Calculated properties

Task: estimate the DFT (r2SCAN) result for an O atom (bonded to 3 In; 3.12 Å from the defect) at interstitial H (charge -1; as H on metal; nearest metals Zn at 1.7 Å, Zn at 1.8 Å, In at 2.1 Å, In at 3.1 Å and In at 3.3 Å) in amorphous phase of In-Ga-Zn-O with 2:1:1 cation stoichiometry (remark: not checked against measurements; a learned potential made the glass; usually not the lowest form at this charge; without the cell's charged background, about 0.2 eV higher per unit of positive charge; with the core hole its sign may differ).
Answer: initial-state O 1s binding-energy shift (relative to its element's mean in the defect-free film) 0.39 eV and initial-state O 1s binding-energy shift (relative to the same atom without the defect) 0.02 eV

Task: estimate the PBEsol on r²SCAN geometries result for vacancy-assisted zinc migration in TaC (space group Fm-3m) (substitutional on the C site, paired with a C vacancy, chemical potentials limited by the elemental phases or spontaneous vacancy formation, competing compounds neglected) (remark: the same calculation in r2SCAN missed its lab check; diffusion in real samples may be far faster).
Answer: activation energy of diffusion with equilibrium vacancies (Ta-rich) 3.06 eV and activation energy of diffusion with equilibrium vacancies (C-rich) 3.49 eV